{"formula": "LiSr₂ReN₄", "sg": "P2₁/m, no. 11", "xc": "HSE", "calculated least direct gap [eV]": 2.86}